Calculated properties

When one triplet O2 molecule in amorphous GeSe2 network is calculated with transition-state theory on r²SCAN on r²SCAN+rVV10 geometries (remark: not checked against measurements; a learned potential made the glass; the search can miss sites where the gas takes an electron or reacts; uncertain by an order of magnitude or more; a real film may be far more permeable; in some cells the top is approximate, as no saddle converged), the lg P at 25 °C (permeability P in mol/(m·s·Pa), dilute permeant, median over 5 cells) is -25.5, the lg P at 200 °C (permeability P in mol/(m·s·Pa), dilute permeant, median over 5 cells) is -21.4 and the lg P at 400 °C (permeability P in mol/(m·s·Pa), dilute permeant, median over 5 cells) is -19.3. When one NO molecule in amorphous SiBCN network in which 8% of the atoms are hydrogen (simulation cell Si28B24N54C8H10) (at one cell's bottleneck, centred 1.73 Å from the nearest atom of the undisturbed glass, closest contact O to H 2.03 Å) is calculated with transition-state theory on r²SCAN+rVV10 (remark: not checked against measurements; the glass is a bond-switching model; the search can miss sites where the gas takes an electron or reacts; may hold only below about 10^4 Pa; for the intact gas, which may also react with the glass; what the saddle joins is unconfirmed; the barrier is only a lower bound for its path; the top is approximate, as no saddle converged; uncertain by an order of magnitude or more; a real film may be far more permeable), the log10 permeability coefficient (mol m⁻¹ s⁻¹ Pa⁻¹) for that cell at 25 °C, dilute gas is -17.9. When one He atom in amorphous As2Se3 network (at one cell's bottleneck, centred 2.08 Å from the nearest atom of the undisturbed glass, closest contact He to Se 2.61 Å) is calculated with transition-state theory on r²SCAN+rVV10 (remark: not checked against measurements; a learned potential made the glass; a lower path may be missing; uncertain by an order of magnitude or more; a real film may be far more permeable), the log10 permeability coefficient (mol m⁻¹ s⁻¹ Pa⁻¹) for that cell at 25 °C, dilute gas is -22.0, the log10 permeability coefficient (mol m⁻¹ s⁻¹ Pa⁻¹) for that cell at 200 °C, dilute gas is -18.7 and the log10 permeability coefficient (mol m⁻¹ s⁻¹ Pa⁻¹) for that cell at 400 °C, dilute gas is -16.9. When one NO molecule in amorphous SiO2 with one OH group per six Si atoms (Si36O75H6 model) (at one cell's bottleneck, in a ring of 7 Si and 7 O atoms, centred 2.02 Å from the nearest atom of the undisturbed glass, closest contact O to H 2.38 Å) is calculated with transition-state theory on r²SCAN+rVV10 (remark: not checked against measurements; the glass is a bond-switching model; the search can miss sites where the gas takes an electron or reacts; the top is approximate, as no saddle converged; uncertain by an order of magnitude or more; a real film may be far more permeable), the log10 permeability coefficient (mol m⁻¹ s⁻¹ Pa⁻¹) for that cell at 25 °C, dilute gas is -29.0, the log10 permeability coefficient (mol m⁻¹ s⁻¹ Pa⁻¹) for that cell at 200 °C, dilute gas is -23.9 and the log10 permeability coefficient (mol m⁻¹ s⁻¹ Pa⁻¹) for that cell at 400 °C, dilute gas is -21.2. We ran transition-state theory on rev-vdW-DF2 on r²SCAN+rVV10 geometries on one Ar atom in amorphous Sc2O3 network (remark: not checked against measurements; a learned potential made the glass; uncertain by an order of magnitude or more; a real film may be far more permeable; in some cells a lower path may be missing, or what the saddle joins is unconfirmed, or the top is approximate, as no saddle converged, or the gas only turns or shifts at the saddle) and found that its lg P at 25 °C (permeability P in mol/(m·s·Pa), dilute permeant, median over 5 cells) is -97.2, its lg P at 200 °C (permeability P in mol/(m·s·Pa), dilute permeant, median over 5 cells) is -66.6 and its lg P at 400 °C (permeability P in mol/(m·s·Pa), dilute permeant, median over 5 cells) is -51.1. We ran transition-state theory on rev-vdW-DF2 on r²SCAN+rVV10 geometries on one triplet O2 molecule in a-SiO_x with x = 1.75 (simulation cell: Si40O70) (remark: not checked against measurements; the glass is a bond-switching model; the search can miss sites where the gas takes an electron or reacts; may hold only below about 10^5 Pa; uncertain by an order of magnitude or more; a real film may be far more permeable) and found that its lg P at 25 °C (permeability P in mol/(m·s·Pa), dilute permeant, median over 5 cells) is -30.1. We ran transition-state theory on r²SCAN+rVV10 on one N2 molecule in BSG (Si30B8O72, B:Si = 4:15) (at one cell's bottleneck, in a ring of 7 Si, 3 B and 10 O atoms, centred 2.42 Å from the nearest atom of the undisturbed glass, closest contact N to B 2.66 Å) (remark: not checked against measurements; the glass is a bond-switching model; may hold only below about 10^5 Pa; uncertain by an order of magnitude or more; a real film may be far more permeable) and found that its log10 permeability coefficient (mol m⁻¹ s⁻¹ Pa⁻¹) for that cell at 25 °C, dilute gas is -20.6. We ran transition-state theory on rev-vdW-DF2 on r²SCAN+rVV10 geometries on one Kr atom in amorphous Al2SiO5 network (remark: not checked against measurements; a learned potential made the glass; uncertain by an order of magnitude or more; a real film may be far more permeable; in some cells one of the path's saddles is unconfirmed, so the barrier may be too low) and found that its lg P at 25 °C (permeability P in mol/(m·s·Pa), dilute permeant, median over 5 cells) is -78.2, its lg P at 200 °C (permeability P in mol/(m·s·Pa), dilute permeant, median over 5 cells) is -54.7, its lg P at 400 °C (permeability P in mol/(m·s·Pa), dilute permeant, median over 5 cells) is -42.8 and its lg P at 900 °C (permeability P in mol/(m·s·Pa), dilute permeant, median over 5 cells) is -30.7.